zirconium titanium oxide (ZrTi₃O₈) (P2/m), -1% biaxial strain in the (010) plane / SevenNet-l3i5+D3(BJ) (machine-learned potential) / cell volume per atom: 11.0 Å3/atom
Mg₂GeSiO₆ (R3) / MACE-MPA-0 (machine-learned potential) / cell volume per atom: 9.6 Å3/atom